- antiperovskite CSc3Sn: vdW-DF2 density of states within about 0.4 eV of the Fermi level 0.524 states/eV per atom
- ordered SnSb0.75As0.25 in Pm-3m, cubic: AM05 (remark: doubtful) density of states within about 0.4 eV of the Fermi level 0.435 states/eV per atom